We ran transition-state theory on optB88-vdW//r2SCAN+rVV10 on the reaction Mo(PhEt)2 → C16H19Mo* + H* (by C-H scission; Mo(PhEt)2 = bis(ethylbenzene)molybdenum) at a full inhibitor layer of butanethiol (bound by BuSH → C4H9S* + ½ H2; 6.1 per nm²), less one molecule per cell, on clean (110) surface of tungsten (supercell area 1.48 nm², p_gas = 10 Pa) (remark: not checked against measurements; a structure isn't fully relaxed; an unconfirmed saddle; the reference layer relaxed to a lower form; with estimated vibrations) and found that its log10 of the reaction probability per collision (250 °C) is -13.7.

When the reaction O-H* + Zr(NMe2)4 → O-Zr(NMe2)3* + HNMe2 (with further changes of bonds; Zr(NMe2)4 = tetrakis(dimethylamido)zirconium) on TiN(111) surface with a full O monolayer at bulk-continuation N sites, one in three O present as O-H (supercell area 0.93 nm², p_gas = 10 Pa) is calculated with transition-state theory on optB88-vdW//r2SCAN+rVV10 (remark: r2SCAN+rVV10 missed its lab check on sticking probabilities; a lower, reacted state exists; an upper limit; no saddle was found), the log10 of the reaction probability per collision (250 °C) is 0.0.